First-principles data

formula	case	functional	remark	result
Mo vacancy on the Mo/Si-terminated (103) surface of C11b MoSi2	ideal truncation of the bulk crystal	RPBE + transition-state theory with r²SCAN vibrations	the same calculation in r2SCAN missed its lab check on pure metals' adatoms; uses lower magnetic states in which it wasn't relaxed; this ideal face wouldn't be stable in equilibrium	log10 of the defect's own diffusion coefficient in cm²/s at 300 °C (along [010]) -22.1
Ni adatom on Ni/Si-terminated δ-Ni2Si(101)	ideal surface with the energetically preferred termination	PBEsol + transition-state theory with r²SCAN vibrations	the same calculation in r2SCAN missed its lab check on pure metals' adatoms; a lower path may exist; uses lower magnetic states in which it wasn't relaxed	log10 of the defect's own diffusion coefficient in cm²/s at 300 °C (across [010]) -14.1; log10 of the surface mass-transport diffusivity δD in cm³/s at 100 °C (across [010], stoichiometric crystal) -37.8; log10 of the surface mass-transport diffusivity δD in cm³/s at 300 °C (across [010], stoichiometric crystal) -27.6; log10 of the surface mass-transport diffusivity δD in cm³/s at 400 °C (across [010], stoichiometric crystal) -24.8